We ran r2SCAN+rVV10 on the reaction HF(g) → HF(surface, split or whole) on initially bare (10-10)-oriented GaN after a surface uptake of 1.0 × 10¹⁴ HF/cm² (0.99 nm^2 surface supercell) (remark: not checked against measurements) and found that its mean reaction energy between zero coverage and this coverage is -2.81 eV.
We ran r2SCAN+rVV10 with HSE06 band edges on Cr substituting for Cd in wurtzite cadmium selenide (P6_3mc, no. 186) (remark: such peaks were too low in GaN; this method missed its lab check on levels) and found that its peak photon energy emitted if electron capture by the +1 charge state is radiative is 0.54 eV.
When SiH3Br* → SiH2Br* + H* on the Si-terminated C54-TiSi2(111) surface is calculated with r2SCAN+rVV10//rev-vdW-DF2 (remark: the same calculation in rev-vdW-DF2 missed its lab check; a pose with a barely broken bond is lower; the saddle is mainly another motion than the bond's breaking), the forward activation barrier from the adsorbed reactant is 0.05 eV.
We ran LDA on a (110)-oriented rock-salt MgO/BeO superlattice (repeating sequence of 2 then 2 cation planes, unstressed cell) (remark: not checked against measurements; the rock-salt cell is probably only metastable) and found that its energy ΔE relative to a phase-separated mixture of 0.5 MgO (B1) and 0.5 BeO (B4) is 456.3 meV per formula unit.
When one In atom on free-standing monolayer 1T-PtSe2 with two Se vacancies, one in each face and as close as they can be is calculated with RPBE on r2SCAN+rVV10 geometries (remark: the same calculation in r2SCAN+rVV10 missed its lab check; may not be converged), the E_ads at the most favorable site, referenced to the isolated atom, positive for binding is 2.05 eV, the ΔETS for atom permeation, referenced to the gas-phase atom is -1.14 eV, the energy at the most stable site relative to an adatom on the pristine sheet is -0.96 eV and the energy relative to an adatom on the pristine sheet at the transition state for passing through is -0.05 eV.
We ran PBEsol (partly with r2SCAN force constants) + T-matrix on Ir substituting for Al in AlN (aluminum nitride) (charge state +2) (remark: not checked against measurements; the defect's scattering is probably a little low; a weak resonance can come from the cell's size; from a small supercell, whose images affect the defect strongly) and found that its resonant frequency of phonon–defect scattering is 2.1 THz.
When gaseous WCl6 (name: tungsten hexachloride) is calculated with binary-encounter-Bethe (BEB) theory on Hartree-Fock orbitals with an ωB97M-V threshold (remark: not checked against measurements; Hartree-Fock's electronic state may differ from DFT's), the Maxwellian EII rate coefficient at kT_e = 2 eV is 3e-16 m³/s, the Maxwellian EII rate coefficient at kT_e = 3 eV is 3.2e-15 m³/s, the Maxwellian EII rate coefficient at kT_e = 5 eV is 2.5e-14 m³/s and the Maxwellian EII rate coefficient at kT_e = 10 eV is 1.4e-13 m³/s.
We ran r2SCAN+rVV10 on perovskite-type SrTiO3 ((110) film clamped to the lattice of LaNiO3, space group Imm2, pseudocubic axes a ≤ b) (remark: not checked against measurements; functionals disagree on whether it's polar; omits the quantum motion that keeps real SrTiO3 non-polar) and found that its avg. Ti polar shift ∥ a is 0.015 Å, its mean polar off-centring of titanium along the b axis is 0.014 Å and its polar displacement parallel to c averaged over titanium sites is 0.000 Å.
We ran HSE06 on r2SCAN+rVV10 geometries on polar orthorhombic (Pca21) ZrO2 with Sc on 6.25% of the cation sites and compensating vacancies on 1.56% of the O sites (stress-free, one quasi-random Zr30Sc2O63 cell, uniform polarization reversal with the polar and spacer layers swapping roles) (remark: not checked against measurements) and found that its energy barrier for polarization reversal is 35.3 meV per formula unit.
When dissociative electron attachment to gas-phase MoO2HCl yielding MoO2H⁻ + Cl is calculated with B2GP-PLYP-D3(BJ)//ωB97X-D3(BJ) (remark: not checked against measurements), the 0 K thermochemical threshold energy is 2.57 eV.
When the reaction OH* + BuSH → SBu* + H2O (BuSH = butanethiol) on hydroxylated monoclinic ZrO2 (-111) surface with a bridging OH density of 4.5 nm⁻² (surface cell area 1.33 nm², p = 10 Pa) is calculated with transition-state theory on ωB97M-V//r2SCAN+rVV10 (remark: r2SCAN+rVV10 missed its lab check on sticking probabilities; no saddle was found), the log10 of the fraction of impinging molecules that react at 250 °C is -0.6.
We ran LC-ωPBE-D3(BJ)/SMD//B3LYP-D4 on the aqueous cleavage of the B-O bond of [B(OH)F2-OSiH3]⁻ (a cluster model of borosilicate glass) by HF2⁻ (3 further explicit waters, etchant at 1 mol/L, dissociative path) (remark: this method missed its lab check; no saddle was found, so a constrained structure stands in for it; continuum solvation is poor at so high a charge) and found that its Gibbs free energy change ΔG on going from the separated reactants to the second TS (B–F bond formation) at 25 °C is 92.3 kJ/mol.
When the Sc vacancy in Al2Sc (Fd-3m, no. 227) is calculated with PBEsol + dilute-defect thermodynamics with r2SCAN vibrations (remark: the same calculation in r2SCAN missed its lab check on diffusion in compounds), the log10 ceq (per lattice site) at 400 °C, stoichiometric composition is -15.3, the log₁₀ of the thermal-equilibrium defect concentration per lattice site at 400 °C for an 0.2 at.% Al excess is -10.7 and the log₁₀ of the thermal-equilibrium defect concentration per lattice site at 400 °C for an 0.2 at.% Sc excess is -19.9.
We ran transition-state theory on rev-vdW-DF2//r2SCAN+rVV10 on the reaction CoCp2 → Co(C5H5)* + C5H5* (CoCp2 = bis(cyclopentadienyl)cobalt) at a full inhibitor layer of bis(dimethylamino)dimethylsilane (bound by SiMe2(NMe2)2 → SiC6H17N2* + ½ H2; 0.7 per nm²) on Co (0001), bare (surface cell area 1.47 nm², p = 10 Pa) (remark: not checked against measurements; from a constrained structure, not a true saddle; the inhibitors move aside, over an unknown barrier; with estimated vibrations) and found that its decadic logarithm of the rate coefficient in s⁻¹ for reaction out of the adsorbed state at 250 °C is 0.2.
We ran ωB97X-D3(BJ) on gaseous SiH2Ph (name: dihydrido(phenyl)silicon) and found that its Si–H distance (center to ligand) is 1.489 Å, its Si–C distance (center to ligand) is 1.853 Å, its θ_C-Si-H is 111 ° and its ∠H–Si–H is 111 °.
When H_O in the TaN(001)/a-HfO2/TaN(001) stack (1.7 Å from the outermost atomic plane of the electrode at interface 1, coordinated by 3 Hf and 1 Ta, 8.0×10¹³ cm⁻²) is calculated with HSE06 (remark: one site in one model; not checked against measurements), the formation energy with the electron reservoir at the electrode Fermi level and H2 and O2 molecules as the atomic reservoirs is 5.38 eV.
When initially bare monoclinic HfO2(-111), after adsorbing 5.3 HCl per nm² (1.31 nm² cell) is calculated with r2SCAN+rVV10 (remark: a rebuilt layer, which a real surface needn't reach), the Bader charge state (average net charge) of newly added H attached to 1 O is 0.63 e and the mean H-O bond length for added H bonded to 1 O is 0.979 Å.
We ran rev-vdW-DF2 on cyclo[CH2CH2CH2CH2CH]* → cyclo[CH2CH2CH2CHCH]* + H* on Si/Ti-terminated Ti5Si3(0001) (remark: this method missed its lab check; the program warned about an electronic state) and found that its forward activation barrier from the adsorbed reactant is 0.86 eV.
When the gas-phase reaction SiCl3N(CH3)2 → CH3NCH2 + SiHCl3 is calculated with RPBE//PBE0-D3(BJ) (remark: the same calculation in ωB97M-V missed its lab check on main-group barriers), the activation enthalpy at 298 K (one step) is 284.0 kJ/mol.
We ran ωB97M-V without VV10//ωB97X-D3(BJ) on gaseous BFI (name: fluoroiodoboron) and found that its permanent dipole moment (PDM) is 0.11 D.
When the isolated neutral Mo–Sb diatomic system (lowest-lying state found, central collision (b = 0), energy in the centre-of-mass frame) is calculated with scalar-relativistic LDA (remark: not checked against measurements), the r_min at 1 eV is 1.928 Å, the r_min at 3 eV is 1.862 Å, the r_min at 10 eV is 1.714 Å, the r_min at 30 eV is 1.504 Å, the r_min at 100 eV is 1.214 Å and the r_min at 300 eV is 0.950 Å.
When the elementary step CHNC(CH3)NC* + * → CH3C(N)NC* + CH* on Ir(111) is calculated with r2SCAN+rVV10//rev-vdW-DF2 (remark: the same calculation in rev-vdW-DF2 missed its lab check), the forward activation barrier from the adsorbed reactant is 1.55 eV.
When CHCHCCH(a) → CHCCHC(a) + H(a) on the Cu(111) facet is calculated with optB88-vdW//rev-vdW-DF2 (remark: the same calculation in rev-vdW-DF2 missed its lab check), the forward activation barrier from the adsorbed reactant is 1.75 eV.
When Ag substituting for Ge in rutile germanium dioxide (P4_2/mnm, no. 136) (global-minimum configuration found for each charge state) is calculated with r2SCAN (remark: not checked against measurements), the (0/-) CTL above the VBM is 0.88 eV, the pressure coefficient of the (0/-1) charge transition level with respect to the valence band edge is 11 meV/GPa and the ∂(E_CBM − ε(0/-1))/∂P is 41 meV/GPa.
We ran transition-state theory on optB88-vdW//r2SCAN+rVV10 on the reaction O-H* + SiPh(OMe)3 → O-SiPh(OMe)2* + MeOH (SiPh(OMe)3 = trimethoxy(phenyl)silane) on amorphous Al2O3 with 7.2 OH per nm² (2.22 nm² cell, gas at 10 Pa) (remark: r2SCAN+rVV10 missed its lab check on sticking probabilities; a higher saddle may lie on the way; a lower path may exist; an unconfirmed saddle; one patch of a glass that a learned potential made; the saddle may be that of another motion; the slab has a lower form; with estimated vibrations) and found that its log10 of the net rate per site in s⁻¹ at 150 °C, ignoring competing reactions is 4.3, its log10 of the net rate per site in s⁻¹ at 250 °C, ignoring competing reactions is 4.2, its log10 of the net rate per site in s⁻¹ at 350 °C, ignoring competing reactions is 4.2 and its log10 of the net rate per site in s⁻¹ at 450 °C, ignoring competing reactions is 4.1.
When methoxo(methyl)bis(methylcyclopentadienyl)hafnium adsorbed on a full inhibitor layer of aniline (bound by aniline → C6H6N* + ½ H2; 1.9 per nm²), less one molecule per cell, on Ru (0001), bare (surface cell area 1.57 nm², p = 10 Pa) is calculated with transition-state theory on r2SCAN+rVV10 (remark: not checked against measurements; with estimated vibrations), the log10 of the equilibrium fractional coverage by the intact molecule at 250 °C, ignoring reactions is 0.0.
We ran r2SCAN+rVV10 on Ta single atom on free-standing 1H-phase MoS2 monolayer with one Nb dopant occupying one Mo site (at the lowest-energy site) (remark: a lower state that displaces an atom of the sheet isn't counted) and found that its distance of closest approach between Ta and Nb atoms is 3.01 Å.
When Sb_2 cluster supported on a WS2 monolayer (lowest-energy structure found, unreacted with the surface) is calculated with r2SCAN+rVV10 (remark: this method missed its lab check), the energy gain per atom on clustering of isolated adatoms (positive if clustering is favourable) is 1.34 eV, the E_detach (one atom to an isolated adatom) is 2.68 eV and the average energy per atom needed to remove all atoms of the cluster from the surface to vacuum as free atoms is 1.58 eV.
When the reaction SiH4(g) → SiH3* + H* (dissociative adsorption; SiH3 goes to the Si rest atom and H to the Si adatom) at an adatom and the nearest rest atom (bare Si and bare Si) on clean Si(111)-2×2 with adatoms (1.54 nm² cell) is calculated with transition-state theory on rev-vdW-DF2//r2SCAN+rVV10 (remark: r2SCAN+rVV10 missed its lab check on barriers), the log10(rate/s⁻¹) per free site from the gas at 1 Torr, 400 °C is -0.3, the log10(rate/s⁻¹) per free site from the gas at 1 Torr, 600 °C is 0.6, the log10(rate/s⁻¹) per free site from the gas at 1 Torr, 800 °C is 1.3, the log10(rate/s⁻¹) per free site from the gas at 1 Torr, 1000 °C is 1.7, the log10 of the rate coefficient in s⁻¹ for crossing the barrier out of the adsorbed state at 400 °C is 6.0 and the log10 of the rate coefficient in s⁻¹ for crossing the barrier out of the adsorbed state at 600 °C is 7.2.
We ran PBEsol on an anatase cell of 16 TiO2 units with Ga occupying 3 of the Ti sites and 1 of the interstitial sites (relaxed to zero stress, lowest-energy configuration sampled, SG P1) (remark: not checked against measurements) and found that its lowest Γ-point optical phonon frequency (49-atom cell, no LO-TO splitting) is 67 cm^-1 and its ω_max(Γ) (optical modes, 49-atom cell, no LO-TO splitting) is 830 cm^-1.
When an interstitial N2 molecule in amorphous In-Ga oxide (In:Ga = 1:5) (at a site beside a void where it rests at charge 0 as an N2 molecule, with N bonded to no metal, and N bonded to no metal, Fermi level at the conduction band minimum, against N2 gas) is calculated with HSE06 (remark: a learned potential made the glass; not checked against measurements; without dispersion; one site in one model), the formation energy at charge 0 is 0.87 eV.
When a surface O atom (bonded to Si, and to Si of the adsorbate; 0.5 Å below the adsorbate-free surface's top heavy atom) beside the adsorbed product of the step O-H* + Si(nPr)(OMe)3 → O-Si(nPr)(OMe)2* + MeOH on amorphous SiO2 with 4.1 OH per nm² (coverage 0.69 per nm²) is calculated with r2SCAN+rVV10 (remark: one small patch, and a learned potential made the glass; the surface is metastable, as it has a lower form; the product may have lower forms), the bonded O–Si distance is 1.61 Å and the oxygen–silicon bond distance to the adsorbate is 1.62 Å.